First-principles data

crystal, symmetry, case, method, remark, direct multiphonon capture cross-section at 300 K (electron capture at charge -4) [cm²]
monoclinic HfO2, P21/c, "Re on Hf's site, net spin 1 μB at charge -4 and 0 μB at charge -5", DD-r²SCAN + one-dimensional multiphonon theory with HSE06 coupling, "an unsure charge correction; the repulsion is overstated; such values missed their lab check badly, and real capture can be far faster", 1.3e-21